{"formula": "SrCa5Se6", "sg": "#12", "xc": "HSE", "theoretical band gap [eV]": 3.0}
{"formula": "Ti4AgAl5", "sg": "#123", "xc": "HSE", "volume [Å³/atom]": 16}
{"formula": "BaZrIr", "sg": "#129", "xc": "r2SCAN+SOC", "density of states within about 0.2 eV of the Fermi level [states/eV per atom]": 0.921}
{"formula": "B2PAs", "sg": "P-4m2", "case": "at 12 GPa", "xc": "r²SCAN", "volume [Å³/atom]": 12}
{"formula": "Sr2As2O2Te3", "sg": "C2/m", "xc": "r²SCAN", "volume [Å³/atom]": 26}
{"formula": "Na2Pd3Se4", "sg": "#69", "xc": "r2SCAN+rVV10", "formation energy [eV/atom]": -0.6}
{"formula": "MoNb2CN2", "sg": "#139", "xc": "MACE-MPA-0 (machine-learned potential)", "formation energy [eV/atom]": -0.6}
{"formula": "thortveitite-type scandium disilicate", "case": "-0.5% uniaxial strain along [001]", "xc": "B1WC", "theoretical smallest direct gap [eV]": 6.314}
{"formula": "Al4NP3", "sg": "#115", "xc": "SG4", "formation energy [eV/atom]": -0.5}
{"formula": "K3LuTa2O8", "sg": "P-3m1", "case": "on the lattice of K3LuV2O8", "xc": "GGA-PBEsol", "lowest optical phonon at the zone centre (negative if imaginary) [cm⁻¹]": -56.69, "mean electronic relative permittivity": 3.392, "long-wavelength refractive index (mean over directions)": 1.842, "birefringence (extraordinary less ordinary index)": 0.062}
{"formula": "Sr3MgO4", "sg": "Cmmm", "xc": "DFT-LDA", "mean electronic relative permittivity": 3.910, "long-wavelength refractive index (mean over directions)": 1.978}
{"formula": "rocksalt titanium monocarbide", "xc": "TM", "density of states within about 0.2 eV of the Fermi level [states/eV per atom]": 0.143, "Drude plasma energy (mean over directions) [eV]": 3.720, "resistivity times mean free path, ρλ (mean over directions) [10⁻¹⁶ Ω m²]": 22.84}
{"formula": "ScGaAl2N4", "sg": "P3m1", "case": "-1% uniaxial strain along [0001]", "xc": "GGA-PBEsol", "energy relative to the unstrained cell [meV/atom]": 0.915, "uniaxial stress, positive in tension [GPa]": -2.312}
{"formula": "Sr2SeF2", "sg": "#139", "case": "on the lattice of Ba2SeF2", "xc": "LDA+SOC", "theoretical band gap [eV]": 1.7}
{"formula": "BaZn2SiGe", "sg": "#44", "case": "on the lattice of BaZn2AlGe", "xc": "vdW-DF-C09", "density of states within about 0.2 eV of the Fermi level [states/eV per atom]": 0.250}
{"formula": "hydrogen", "sg": "#205", "case": "at 1 GPa", "xc": "r2SCAN+D3(BJ)", "theoretical smallest direct gap [eV]": 10.42, "experimental value": "H2 (solid, P63/mmc) at ambient pressure: band gap = 15.0 eV (solid molecular hydrogen)"}